Q: What does r²SCAN give for DyRuAsO (P4/nmm)?
A: The unsigned quadrupole coupling constant (QCC) of As is 49.0 MHz, the highest As NQR frequency is 24.5 MHz, the principal EFG component Vzz at the O site is -0.08 ×10²¹ V/m², the O-site field-gradient asymmetry parameter is 0.00, the unsigned quadrupole coupling constant (QCC) of O is 0.052 MHz and the highest O NQR frequency is 0.016 MHz.

Task: estimate the r²SCAN+U result for BiNiSc₂O₆ (R3).
Answer: unsigned quadrupole coupling constant (QCC) of Ni 1.47 MHz and highest Ni NQR frequency 0.737 MHz

Task: estimate the r²SCAN result for SrPt2Cu3 (P6/mmm).
Answer: unsigned quadrupole coupling constant (QCC) of Cu 29.2 MHz and highest Cu NQR frequency 14.6 MHz

Q: What does r²SCAN+rVV10 give for Ba₃LaInSe₆ (R-3c)?
A: The unsigned quadrupole coupling constant (QCC) of La is 56.2 MHz, the highest La NQR frequency is 12.0 MHz, the principal EFG component Vzz at the In site is -1.54 ×10²¹ V/m², the In-site field-gradient asymmetry parameter is 0.00, the unsigned quadrupole coupling constant (QCC) of In is 28.8 MHz and the highest In NQR frequency is 4.79 MHz.

Task: estimate the r²SCAN+rVV10 result for RbNiNpS3 (P21/m).
Answer: unsigned quadrupole coupling constant (QCC) of Ni 19.8 MHz and highest Ni NQR frequency 10.3 MHz

Task: estimate the r²SCAN result for Sc₂ZrAlO (P4/mmm).
Answer: unsigned quadrupole coupling constant (QCC) of Zr 3.58 MHz, highest Zr NQR frequency 1.07 MHz, principal EFG component Vzz at the Al site 0.77 ×10²¹ V/m², Al-site field-gradient asymmetry parameter 0.00, unsigned quadrupole coupling constant (QCC) of Al 2.72 MHz and highest Al NQR frequency 0.815 MHz

Task: estimate the r²SCAN result for BaBe₂AsP (I4mm).
Answer: unsigned quadrupole coupling constant (QCC) of Be 0.024 MHz, highest Be NQR frequency 0.013 MHz, principal EFG component Vzz at the As site -0.172 ×10²¹ V/m², As-site field-gradient asymmetry parameter 0.00, unsigned quadrupole coupling constant (QCC) of As 1.30 MHz and highest As NQR frequency 0.648 MHz

Q: What does r²SCAN give for La₂TaRh₃As₄ (P-4m2)?
A: The unsigned quadrupole coupling constant (QCC) of Ta is 475 MHz and the highest Ta NQR frequency is 102 MHz.

Q: What does r²SCAN give for NbFe4B2 (Cmmm)?
A: The unsigned quadrupole coupling constant (QCC) of B is 0.494 MHz and the highest B NQR frequency is 0.247 MHz.

Task: estimate the r²SCAN result for BaPd₂Ge (R-3m).
Answer: unsigned quadrupole coupling constant (QCC) of Pd 154 MHz, highest Pd NQR frequency 46.1 MHz, principal EFG component Vzz at the Ge site 7.67 ×10²¹ V/m², Ge-site field-gradient asymmetry parameter 0.00, unsigned quadrupole coupling constant (QCC) of Ge 36.3 MHz and highest Ge NQR frequency 6.06 MHz

Task: estimate the r²SCAN result for CaZn₂Ga₆ (P4/mmm).
Answer: unsigned quadrupole coupling constant (QCC) of Zn 9.62 MHz and highest Zn NQR frequency 2.89 MHz

Q: What does r²SCAN give for BaCa₄Si₃ (P4/mmm)?
A: The unsigned quadrupole coupling constant (QCC) of Ca is 0.588 MHz and the highest Ca NQR frequency is 0.114 MHz.

Q: What does r²SCAN+rVV10 give for C₂₇H₄₁NO₈S (P1)?
A: The unsigned quadrupole coupling constant (QCC) of S is 33.7 MHz and the highest S NQR frequency is 17.5 MHz.

Task: estimate the r²SCAN result for MgCoIn₂ (Imm2).
Answer: unsigned quadrupole coupling constant (QCC) of Co 63.7 MHz and highest Co NQR frequency 13.6 MHz

Task: estimate the r²SCAN result for LaPtCuSn₂ (P4/nmm).
Answer: unsigned quadrupole coupling constant (QCC) of Cu 10.9 MHz and highest Cu NQR frequency 5.43 MHz

Q: What does r²SCAN+rVV10 give for Sr3AsO (Cmcm)?
A: The unsigned quadrupole coupling constant (QCC) of O is 0.703 MHz and the highest O NQR frequency is 0.206 MHz.

Task: estimate the r²SCAN result for sodalite-type Li₄Al₃Si₃O₁₂Cl.
Answer: unsigned quadrupole coupling constant (QCC) of O 3.29 MHz, highest O NQR frequency 0.913 MHz and principal EFG component Vzz at the Cl site 0.00 ×10²¹ V/m²

Task: estimate the r²SCAN result for NiPt4Cu4 (I4/mmm).
Answer: unsigned quadrupole coupling constant (QCC) of Cu 4.00 MHz and highest Cu NQR frequency 2.02 MHz

Q: What does r²SCAN+rVV10 give for GaVSe3 (P21/m)?
A: The unsigned quadrupole coupling constant (QCC) of V is 4.92 MHz and the highest V NQR frequency is 1.05 MHz.

Q: What does r²SCAN give for Ca₃MgZn (Cmcm)?
A: The unsigned quadrupole coupling constant (QCC) of Zn is 1.49 MHz and the highest Zn NQR frequency is 0.448 MHz.

Task: estimate the r²SCAN result for Ca₂Pt₅InAl₂ (P4/mbm).
Answer: unsigned quadrupole coupling constant (QCC) of In 44.1 MHz, highest In NQR frequency 7.35 MHz, principal EFG component Vzz at the Al site -1.98 ×10²¹ V/m², Al-site field-gradient asymmetry parameter 0.05, unsigned quadrupole coupling constant (QCC) of Al 7.01 MHz and highest Al NQR frequency 2.10 MHz

Q: What does r²SCAN give for NiZn₂ (P4/mmm)?
A: The unsigned quadrupole coupling constant (QCC) of Zn is 30.1 MHz and the highest Zn NQR frequency is 8.56 MHz.

Q: What does r²SCAN give for MgZnSi2P4 (I-4)?
A: The unsigned quadrupole coupling constant (QCC) of Zn is 7.35 MHz, the highest Zn NQR frequency is 2.21 MHz, the principal EFG component Vzz at the P site is -7.00 ×10²¹ V/m² and the P-site field-gradient asymmetry parameter is 0.70.

Q: What does r²SCAN+rVV10 give for Tl₂BiGaI₆ (R3)?
A: The unsigned quadrupole coupling constant (QCC) of Ga is 1.56 MHz and the highest Ga NQR frequency is 0.778 MHz.